First-principles data

gas-phase dissociation GeHEt2⁻ → GeHEt + C2H5⁻
functional: ωB97M-V//ωB97X-D3(BJ)
remark: not checked against measurements
E_diss at 0 K: 3.49 eV

the aqueous oxidation of the Ge-Ge bond of GeH3-GeH3 (a cluster model of germanium) by HO2⁻, 3 further explicit waters, etchant at 1 mol/L, one-step oxidation
functional: PBE0-D3(BJ)/SMD//B3LYP-D4
remark: this method missed its lab check
ΔG of the reactant complex vs. separated reactants (25 °C): 18.4 kJ mol⁻¹
Gibbs energy of the transition state relative to the separated reactants (2 Ge-O bonds form, Ge-Ge breaks, O-O breaks and H transfer, 25 °C): 110.8 kJ/mol
product-complex free energy at 25 °C, referenced to the free reactants: -315.2 kJ mol⁻¹

wurtzite AlN with Ca on 12.5% of the cation sites and compensating vacancies on 4.17% of the N sites, stress-free, one quasi-random Al42Ca6N46 cell
functional: r²SCAN+rVV10
remark: this method missed its lab check
kt2 (electromechanical coupling): 9.3 %

BMe3 adsorbed on α-cristobalite SiO2(101) with 2.4 OSiMe3 and 2.4 OH per nm², coverage 0.61 per nm², intact
functional: r²SCAN+rVV10
remark: one of several forms of this termination
net Bader charge of the adsorbate: 0.00 e
adsorption-induced change in vacuum level, ΔE_vac: 0.04 eV